When PdNiSi₂ [Pmn2₁] is calculated with DFT (PBEsol), the lowest optical phonon frequency at Γ (imaginary shown as negative) is 109.9 cm^-1. We ran DFT (PBEsol) on YGaAl₂N₄ [Cm] and found that its lowest optical phonon frequency at Γ (imaginary shown as negative) is 121.7 cm^-1.